Computed values

Formula; Space group; Case; Functional; Remark; Result
HfPdCu; No. 107; -; HISS+SOC; -; "density of states within about 0.2 eV of the Fermi level 0.276 states/eV per atom; mean Fermi velocity 6.652 10⁵ m/s"
γ-MgAgSb; -; -; r²SCAN-L; -; density of states within about 0.2 eV of the Fermi level 0.146 states/eV per atom
FeGa₂Te₄; No. 111; -1.2% uniaxial strain along [001]; DFT (PBEsol); not the ground state; "density of states within about 0.2 eV of the Fermi level 0.457 states/eV per atom; spin polarisation near the Fermi level -59.63 %; largest spin moment on one atom 3.063 μB; energy relative to the unstrained cell 0.460 meV/atom; uniaxial stress, positive in tension -0.396 GPa"
Pd₂Al; No. 36; on the lattice of Au2Al; r²SCAN-L; -; density of states within about 0.2 eV of the Fermi level 0.369 states/eV per atom
Ta₃W₅; No. 65; -; HSE06 hybrid DFT; -; density of states within about 0.2 eV of the Fermi level 0.489 states/eV per atom
Co₂RuSi₂; No. 139; +1% biaxial strain in the (001) plane; DFT-LDA; -; density of states within about 0.2 eV of the Fermi level 1.311 states/eV per atom
PdAl₂; No. 225; -; DFT-LDA; -; "density of states within about 0.2 eV of the Fermi level 0.380 states/eV per atom; mean Fermi velocity 10.61 10⁵ m/s"
NbAu₅; No. 65; -; SCAN+rVV10; -; density of states within about 0.2 eV of the Fermi level 0.767 states/eV per atom